formula  case  functional  remark  result
silicon dangling bond back-bonded to three N atoms with an H atom added, near the interface of Si₃N₄ on GaN(11̄00)  5.0 Å into the amorphous Si3N4 from interface 2  HSE  one site in one model  net magnetic moment (spin only) in charge state 0 0.00 μ_B
Ge dangling bond (backed by two Si and one Ge) with N in place of the Ge near the interface of SiO2 on relaxed Si0.5Ge0.5(001)  1.4 Å into the Si0.5Ge0.5 from interface 1  HSE  one site in one model  net magnetic moment (spin only) in charge state +2 0.00 μ_B; nearest-neighbour distance of the N atom (N–Si), q = +2 1.695 Å; q_IAO(N), charge state +2 -1.00 e
Pt_Si–H complex near the Si(001)/Si₃N₄ interface  3.9 Å into the Si from interface 1  HSE  one site in one model  net magnetic moment (spin only) in charge state -2 1 μ_B; Hirshfeld spin on the main spin-bearing atom, Pt, q = -2 0.23 μ_B
O vacancy near the interface in ZrO₂/SiO₂/Si(001)  4.7 Å into the amorphous ZrO2 from interface 3, the second interface of SiO2 with ZrO2, at a site bonded to 3 Zr  HSE  one site in one model; the defect moves or rebonds away from this site  net magnetic moment (spin only) in charge state +2 0.00 μ_B; d_min(Zr–Zr) across the vacancy, q = +2 3.73 Å